First-principles data

RbNaSiO3 in P21 / HSE06 / calculated smallest valence-to-conduction band separation at the same k-point 5.70 eV
CdTb$_2$O$_2$Cl$_4$ in P$\bar{3}$m1 / HSE06 (remark: 4f levels left out) / calculated smallest valence-to-conduction band separation at the same k-point 5.53 eV
BiSb$_3$O$_6$ in P1 / rev-vdW-DF2 / calculated smallest valence-to-conduction band separation at the same k-point 2.55 eV
CrTeCl in I4$_1$md / HSE06 / calculated smallest valence-to-conduction band separation at the same k-point 2.03 eV
inverse perovskite SrLiF$_3$ / HSE06 / calculated smallest valence-to-conduction band separation at the same k-point 9.57 eV
HgLi$_2$Se$_2$ in C2/m / HSE06 / calculated smallest valence-to-conduction band separation at the same k-point 2.74 eV
Bi$_2$BrCl$_7$ in Imm2 / r2SCAN+rVV10 / calculated smallest valence-to-conduction band separation at the same k-point 1.95 eV
TlRb$_2$IBr$_2$ in P$\bar{3}$m1 / HSE06 / calculated smallest valence-to-conduction band separation at the same k-point 3.97 eV
rubidium germanium bromide in Cc / HSE06 / calculated smallest valence-to-conduction band separation at the same k-point 2.02 eV
NbIBrCl3 in P2_1 / HSE06 / calculated smallest valence-to-conduction band separation at the same k-point 2.43 eV
TlLiK$_2$F$_6$ in Fm$\bar{3}$m / HSE06 / calculated smallest valence-to-conduction band separation at the same k-point 5.55 eV
SbSeBr in Pnma / r2SCAN+rVV10 / calculated smallest valence-to-conduction band separation at the same k-point 1.76 eV
Ge$_3$Si$_2$H$_2$I$_2$ in P$\bar{3}$m1 / r2SCAN+D4 / calculated smallest valence-to-conduction band separation at the same k-point 1.37 eV
LiScS$_2$O$_8$ in P$\bar{4}$ / HSE06 / calculated smallest valence-to-conduction band separation at the same k-point 6.58 eV
K$_5$H(CN$_2$)$_2$ in P4/ncc / HSE06 / calculated smallest valence-to-conduction band separation at the same k-point 5.15 eV
WOI$_4$ in I4/m / HSE06 / calculated smallest valence-to-conduction band separation at the same k-point 0.20 eV